Calculated properties

We ran HSE06 hybrid DFT on HfPt2Au (I4/mmm) (-0.5% biaxial strain in the (001) plane) and found that its density of states within about 0.2 eV of the Fermi level is 0.239 states/eV per atom, its mean Fermi velocity is 8.204 10⁵ m/s, its energy relative to the unstrained cell is 0.674 meV/atom and its mean in-plane stress, positive in tension is -1.432 GPa.

When tetragonal Nb₄Ta₃Sc (P4/mmm, No. 123) is calculated with DFT-LDA, the density of states within about 0.2 eV of the Fermi level is 1.517 states/eV per atom.

When cubic Ga₄Sb₃P (P4̄3m, No. 215) (-4.5% uniaxial strain along [111]) is calculated with r2SCAN meta-GGA, the density of states within about 0.2 eV of the Fermi level is 0.018 states/eV per atom, the energy relative to the unstrained cell is 19.48 meV/atom and the uniaxial stress, positive in tension is -5.186 GPa.

When monoclinic Zn₂Mg₂Sr₂Si₃Ge (C2, No. 5) is calculated with DFT (PBEsol), the density of states within about 0.2 eV of the Fermi level is 0.273 states/eV per atom, the shear modulus (Hill average) is 38.37 GPa, the Young's modulus (Hill average) is 94.94 GPa, the Poisson's ratio (Hill average) is 0.237, the longitudinal speed of sound in a polycrystal is 5.175 km/s and the transverse speed of sound in a polycrystal is 3.038 km/s.

We ran HSEsol on hexagonal ZnCaGe (P6₃/mmc, No. 194) and found that its density of states within about 0.2 eV of the Fermi level is 0.118 states/eV per atom.

When tetragonal Nb₅Ta₂Ti (I4/mmm, No. 139) (on the lattice of TiTa2W5) is calculated with r2SCAN+SOC, the density of states within about 0.2 eV of the Fermi level is 1.350 states/eV per atom.

When hexagonal SnNi (P6₃/mmc, No. 194) (+0.75% uniaxial strain along [0001]) is calculated with HSE06 hybrid DFT, the density of states within about 0.2 eV of the Fermi level is 0.398 states/eV per atom, the mean Fermi velocity is 9.369 10⁵ m/s, the energy relative to the unstrained cell is 0.357 meV/atom and the uniaxial stress, positive in tension is 1.023 GPa.

When tetragonal Pd₂NiMg (P4/mmm, No. 123) is calculated with rSCAN (remark: doubtful), the density of states within about 0.2 eV of the Fermi level is 0.699 states/eV per atom and the mean Fermi velocity is 3.474 10⁵ m/s.